Crystal  Symmetry  System  Method  Remark  Result
ZrTe$_{2}$(010) surface  C2/m  film 7.7 angstroms in thickness  HSE  doubtful: this k-mesh is coarse for a metal  WF 5.08 eV
NbIr(100) surface  Pmma  film 6.8 angstroms in thickness  GGA-PBEsol  -  surface energy 2.63 J m-2
IrRhCoAl$_{3}$  P4mm  -  PET-OMat-S (machine-learned potential)  -  formation enthalpy -0.88 eV per atom
BaMgBiH  P4/nmm  (100) surface, 9.4 Å film  GGA-PBEsol  -  calculated lowest direct band-gap energy E$_{dir}$ 1.227 eV
AgZnGa  I4mm  Cd substituting for Zn, 1 in 9  r²SCAN+SOC  -  density of states N(E) averaged over approximately E$_{F}$ ± 0.4 eV 0.235 states/eV per atom
orthorhombic BeSiN2  Pna21  Au substituting for Be, 1 in 8  r²SCAN  -  total magnetization of the cell 1 Bohr magnetons; maximum local spin moment 0.340 Bohr magnetons
SrMnGe(100) surface  P4/nmm  film 6.0 angstroms in thickness  GGA-PBEsol  -  net spin moment 0.77 Bohr magnetons per atom
CuAlSSe(010) surface  Cc  film 11.5 angstroms in thickness  r²SCAN  -  calculated lowest direct band-gap energy E$_{dir}$ 2.123 eV